Calculated properties

trigonal Sr$_{3}$O$_{2}$Se [P$\bar{3}$m1] by LAK => volume 21.7 Å³ per atom
tetragonal Co$_{2}$NiSi$_{6}$ [I4/mmm], +1.2% isotropic strain within the (001) plane by PET-OMat-S (machine-learned potential) (remark: without LO-TO splitting) => highest zone-center phonon 391 cm⁻¹
tetragonal Pb$_{2}$CGe [P$\bar{4}$m2] by PBE (remark: doubtful) => mean Fermi velocity 4.058 10⁵ m/s
tetragonal Sr$_{8}$Sb$_{4}$OH$_{2}$ [I4/mmm] by MACE-MPA-0 (machine-learned potential) => elastic constant C44 21.63 GPa
monoclinic Ge$_{3}$Sb$_{2}$S$_{3}$Te$_{3}$ [Cm] by LDA => calculated smallest direct gap 0.564 eV
orthorhombic TiZrTaV [Pmm2] by PBE => volume 17.8 Å³ per atom
cubic MgLu [Pm$\bar{3}$m] by PET-OMAD-S (machine-learned potential) (remark: without LO-TO splitting) => highest zone-center phonon 224 cm⁻¹
monoclinic In$_{2}$AlGaN$_{4}$ [Cm], -0.5% isotropic strain within the (100) plane by PBEsol => hole mass (harmonic mean over directions) 0.298 m_e, energy relative to the unstrained cell 0.671 meV/atom, mean in-plane stress, positive in tension -1.632 GPa